Calculated properties

Q: What does r2SCAN+rVV10 give for KCoSe2 [No. 15]?
A: The largest atom-resolved magnetic moment is 2.30 Bohr magnetons, the saturation magnetization is 0.00 T and the ferromagnetic stabilization energy relative to the lowest competing magnetic order is -74 meV per magnetic atom.

Q: What does r2SCAN+rVV10 give for ScBi3As4 [No. 123]?
A: The ρ_calc is 8.45 g/cm3, the ΔE vs. competing phases is 276 meV per atom, the cohesive energy E_c is 3.17 eV per atom and the density of states at the Fermi level is 0.49 per eV per atom.

Q: What does r2SCAN+U+rVV10 give for CaMnAl2O6 [No. 14] (remark: the magnetic order is undecided)?
A: The net magnetization is 0.00 Bohr magnetons per atom.

Task: estimate the DFT-r2SCAN result for Fe6IrPd4Pt [No. 123].
Answer: ρ_calc 11.55 g/cm3, ΔE vs. competing phases 49 meV per atom, cohesive energy E_c 4.90 eV per atom and density of states at the Fermi level 0.71 per eV per atom

Task: estimate the DD-r2SCANH with spin-orbit coupling result for CsBaBi [No. 62].
Answer: computed bandgap energy 1.52 eV

Task: estimate the r2SCAN+rVV10 result for InGaSnGe2Te(012) [No. 51].
Answer: surface energy 0.70 J/m^2

Task: estimate the r2SCAN+rVV10 result for HgThMoSe6 [No. 81].
Answer: ρ_calc 6.26 g/cm3, ΔE vs. competing phases 446 meV per atom, cohesive energy E_c 3.82 eV per atom and density of states at the Fermi level 0.43 per eV per atom

Q: What does r2SCAN+rVV10 give for Zn3NiS5 [No. 31] (remark: the magnetic order is undecided)?
A: The largest atom-resolved magnetic moment is 1.27 Bohr magnetons, the saturation magnetization is 0.00 T, the magnitude of the spin polarisation P at the Fermi energy is 0.00 % and the ferromagnetic stabilization energy relative to the lowest competing magnetic order is -65 meV per magnetic atom.

Q: What does PBEsol+DMFT at 600 K with J = 0 eV and a fixed double counting give for Ni2Pd3 [No. 213] (j: 0.0, double counting: fixed, bands: pbesol, kelvin: 600)?
A: The smaller of the magnetic-ion shares of the valence and conduction band edge states in DMFT, taken as 0 when no gap exists or a wide band sets it is 0.00 %.

Task: estimate the r2SCAN+rVV10 result for Y2MoO7 [No. 14].
Answer: V/N 13.5 Å³/atom

Q: What does DFT-r2SCAN give for ScGaO [No. 13] (spin-unpolarized)?
A: The V/N is 14.2 Å³/atom.

Task: estimate the DFT-r2SCAN result for V3CoNi2Si3(111) [No. 62].
Answer: surface energy 2.55 J/m^2